Computed values

compound	case	method	remark	result
the transition state of the gas-phase reaction CoCp2 + Si(NH2)4 → Co(NH2)Cp + Si(NH2)3(cyclo[CHCHCHCHCH])	quartet path; second reactant: a molecular model of an amino group; surface modeled: silicon nitride	ωB97X-D3(BJ)	another of the model's groups binds in the highest saddle, which may lie too low	interatomic distance R(Co-C) of the cleaving bond 2.82 angstrom; MBO of the breaking Co–C bond 0.12; interatomic distance R(Si-N) of the cleaving bond 1.81 angstrom; MBO of the breaking Si–N bond 0.91; r_Co–N (forming bond) 2.09 angstrom; Co–N Mayer bond order (forming bond) 0.47
gas-phase reaction CoCp2 + SiF(OSiH3)3 → CoCpF + Si(OSiH3)3(cyclo[CHCHCHCHCH])	second reactant: a molecular model of a fluoride; surface modeled: silica	ωB97X-D3(BJ)	-	length of the reacting Co–C bond in the first reactant 2.08 angstrom; Mayer bond order of the first reactant's reacting cobalt–carbon bond 2.18; Hirshfeld stockholder charge of the first reactant's cobalt atom 0.12 e; Si–F interatomic distance for the bond undergoing reaction in the second reactant 1.58 angstrom; second-reactant Mayer bond order for the Si–F bond that undergoes reaction 1.22; second reactant's Hirshfeld charge on the reaction-site silicon atom 0.63 e
gas-phase ligand exchange Co(tmeda)Cl2 + Al(CH3)3 → Co(tmeda)(CH3)Cl + Al(CH3)2Cl	tmeda: tetramethylethylenediamine	ωB97X-D3(BJ)	-	r(Co–C) for the bond formed in the first product 2.00 angstrom; Mayer bond order of the first product's new cobalt–carbon bond 0.98; first product's Hirshfeld charge on cobalt 0.24 e; length of the new aluminum–chlorine bond in the second reaction product 2.11 angstrom; Mayer's bond order for the new aluminum-chlorine bond in the second-listed product 1.14; charge on the aluminum centre in the second product by Hirshfeld partitioning 0.58 e